Computed values

CuAl2 (space group I4/mcm), randomly placed Mg atoms on Al sites, 11.9 per 100 lattice sites, or 18% of the Al sites by r2SCAN on PBEsol geometries → density of states at the Fermi level 0.33 states/(eV atom)
zircon-type ZrSiO4, complex formed by La on the Zr site and Y on the Zr site, charge 0, spin 1, about C1 symmetry, nucleus: O with 1 Si at 1.65 Å and 2 Zr at 2.18 to 2.30 Å, 2.27 Å from the atom with the most spin by r2SCAN on HSE06 geometries (remark: the defect's images may have set the spin's place) → quadrupole coupling eQVzz/h of ¹⁷O 3.45 MHz, net spin on the atom (in its Voronoi cell) 0.299 electrons
(001)-oriented monoclinic ZrO2 after surface hydroxylation (7.5 × 10¹⁴ OH/cm² in bridging sites), C atom (in C5H7O2; bonded to 3 H and C; one of 2 alike) of reacted acetylacetone (enol) (split into C5H7O2 (on Zr) and H (on O)), adsorption density 0.93 nm⁻² by r2SCAN ΔSCF on r2SCAN+rVV10 geometries (remark: its lab check passed, but had no case like this; other products may be lower) → core-level C 1s binding energy (from the vacuum level of the adsorbate-free surface, calibrated to one measured line) 289.80 eV
zinc blende GeSi, Cr on the Ge site, ordered configuration, -1 charge state, 3 unpaired spins, carrier scattering excluded, defect density 1e20 cm⁻³ by PBEsol (partly with r2SCAN force constants) + T-matrix and Boltzmann transport (remark: the same calculation in r2SCAN missed its lab check on dopants that give free carriers; leaves out scattering by the defect's spin or reorientation; rough, as its electronic state depends on the k-points; the real, disordered material conducts heat much less well) → mean phonon-defect scattering rate (0.5 THz) 3.1 ns⁻¹, mean phonon-defect scattering rate (1 THz) 910 ns⁻¹, mean phonon-defect scattering rate (1.5 THz) 58 ns⁻¹, mean phonon-defect scattering rate (2 THz) 52 ns⁻¹, mean phonon-defect scattering rate (3 THz) 82 ns⁻¹, mean phonon-defect scattering rate (4 THz) 75 ns⁻¹